compound & system & theory & remark & result \\
\hline
gas-phase reaction TeH(SMe) → Te + MeSH & - & ωB97M(2)//PBE0-D3(BJ) & not checked against measurements; the products need a change of spin & one-step enthalpic barrier at 298 K 126.6 kJ mol⁻¹ \\
2-atom Mo cluster on bare Si0.5Ge0.5(100), with buckled dimers (p(2×2)) & prior to any reaction with the substrate & rev-vdW-DF2 & the same calculation in r2SCAN+rVV10 missed its lab check; an atom lies within the surface; may include a change of the surface itself; rests on an intact structure that is metastable against reacting with the surface & energy of the heaped or upright form less the flat-lying form 1.05 eV \\
BBB on the Si-terminated IrSi(011) surface (axes b < a < c) & - & RPBE//rev-vdW-DF2 & the same calculation in rev-vdW-DF2 missed its lab check & ΔE_f [BH₃(g)/H₂(g) reference] -1.08 eV \\
isolated Ru adatom on Cu(111) with 25% Zr in the top layer & - & GGA-PBEsol & the same calculation in r2SCAN+rVV10 missed its lab check on metal adatoms; the adatom is metastable, as it's lower once it enters or rearranges the surface; the added element's arrangement is assumed & adatom adsorption energy, E_ads = E(slab+atom) − E(slab) − E(atom) -6.050 eV \\
amorphous phase of In-Ga-Zn-O with 5:1:3 cation stoichiometry & O atom (bonded to 2 In, 1 Ga and 1 Zn; 3.73 Å from the defect) at an O vacancy (charge +2; the missing O was bonded to 3 In; nearest metals In at 2.1 Å, In at 2.4 Å, In at 2.5 Å, Ga at 3.1 Å and Zn at 3.5 Å) & LAK on r²SCAN geometries & such values missed their lab check; a learned potential made the glass & ¹⁷O QCC (C_Q) -1.95 MHz \\
one P atom filling a single Al vacancy 4.4 Å beneath the Al/Ir-terminated (110) facet of IrAl & - & BEEF-vdW on rescaled rev-vdW-DF2 geometries & the same calculation in rev-vdW-DF2 missed its lab check on pure metals & reaction energy of P-for-Al substitution by PH₃ gas, with 3/2 H₂(g) and solid Al as by-products 2.63 eV \\
otherwise Cl-covered Si(001)-2×1 & reaction Br* + H* → HBr(g) (recombinative desorption) at the two atoms of one dimer (Si-Br and Si-H), 2.36 nm² cell & r²SCAN+rVV10 & - & zero-point correction to the reaction energy (to the separated products) -0.09 eV \\
otherwise H-covered diamond(111) & reaction H(g) + Cl* → HCl(g) (abstraction by a radical) at a surface C atom, a neighbouring C bears H, 0.88 nm² cell & r²SCAN+rVV10 & this method missed its lab check on barriers; no saddle was found & activation energy from the start of the reaction path 0.00 eV; energetic span δE, max(E_j − E_i) with state j after state i, desorption included 0.19 eV \\